Computed values

With DFT (r2SCAN), we obtain for F at the (213̄1) twin boundary in hcp Ru (most stable interstitial site, one solute atom per 0.93 nm²) (remark: this method missed its lab check) a solute segregation energy, referenced to a substitutional site in bulk Ru (negative values favour segregation) of -1.91 eV.